Calculated properties

cubic perovskite BaNbO₃ (Pm3̄m) by r²SCAN → rigidity modulus 99 GPa, Young's modulus 253 GPa
YFeSi (Pnma), (1 0 1) surface by RPBE → adsorption energy of atomic nitrogen at the GGA-RPBE level -1.36 eV
NdB₆ (neodymium hexaboride) (Pm3̄m) by r²SCAN → compression modulus 182 GPa [experimental value: bulk modulus 205 GPa (single crystal, 200 K, ultrasonic)]
Be4ScTe6 (P-3m1) by r²SCAN → magnetic moment per atom 0.00 μ_B/atom
SiOS (C2) by r²SCAN+rVV10 → rigidity modulus 18 GPa, Young's modulus 41 GPa
AgAu₂V₃O₁₂ (C2/c) by r²SCAN+U → theoretical band-gap energy 1.19 eV
Pt5Cd2AlSi7 (Imm2) by r²SCAN → magnetic moment per atom 0.00 μ_B/atom
Ni₈Al₂Si (I4/mmm), (1 1 6) surface, slab: large by RPBE → adsorption energy of atomic carbon at the GGA-RPBE level 1.72 eV, adsorption energy of atomic oxygen at the GGA-RPBE level -0.12 eV, RPBE adsorption energy difference E_ads(C) − E_ads(O) 1.84 eV